{"formula": "LiFeP", "sg": "P4/nmm", "case": "(100) face, d_slab = 7.3 Å", "xc": "GGA-PBEsol", "remark": "doubtful", "vacuum work function [eV]": 4.29}
{"formula": "FePtPdNi", "sg": "Pmmm", "case": "point defect Co_Pt, x_Co = 12.5%", "xc": "LDA", "electronic DOS in a window of about ±0.4 eV centered on the Fermi energy [states/eV per atom]": 0.961, "spin polarization P close to the Fermi level [%]": -48.79, "total spin moment m_s of the cell [μB]": 37.63, "maximum site-projected spin moment [μB]": 3.039}